{"compound": "Ta5Mo3AsSe15", "space_group": "Cm", "method": "r²SCAN+rVV10", "net spin moment [μB per atom]": 0.00}
{"compound": "Ge2SeS", "space_group": "No. 160", "method": "r²SCAN+rVV10", "density ρ [g/cm3]": 4.90, "decomposition energy ΔE_d (compound minus competing phases) [meV atom⁻¹]": 81, "crystal binding energy relative to isolated atoms [eV/atom]": 3.66}
{"compound": "CsTe4", "space_group": "No. 14", "method": "r²SCAN+rVV10", "modulus of rigidity [GPa]": 8, "Young's modulus of elasticity [GPa]": 20}
{"compound": "ScNi4Si", "space_group": "No. 194", "system": "(0001) face, spin-restricted", "method": "r2SCAN", "surface energy σ [J/m²]": 1.92}
{"compound": "Na3Y4AgSe4S4", "space_group": "No. 8", "method": "HSE06", "theoretical bandgap [eV]": 2.60}
{"compound": "GdIn17As6Se36", "space_group": "P1", "method": "r²SCAN+rVV10", "density ρ [g/cm3]": 5.74, "decomposition energy ΔE_d (compound minus competing phases) [meV atom⁻¹]": 28}
{"compound": "KBa7Sc4Nb4O24", "space_group": "No. 215", "method": "PBEsol", "net spin moment [μB per atom]": 0.00}
{"compound": "ScTiN2", "space_group": "No. 166", "system": "He at an interstitial site (He_i)", "method": "r2SCAN", "M_tot(host cell + one He atom) − M_tot(host cell) [μB]": 0.00}